Compound	Space group	Functional	Formation energy [eV/atom]
AgAu₄Sn	P6̄m2	PET-OMat-S (machine-learned potential)	-0.04